Crystal; Space group; System; Functional; Cleavage energy per unit area [meV/Å²]; Mean tensile surface stress (τ11 + τ22)/2 [N/m]
vanadium monotelluride; P4/nmm; (0 0 1) surface, outermost layer Te, subsurface 2 V; r²SCAN+rVV10; 22.2; 0.0
chromium silicon telluride; R-3; (0001) surface, outermost layer 3 Te, subsurface Si; r²SCAN+rVV10; 18.9; 0.1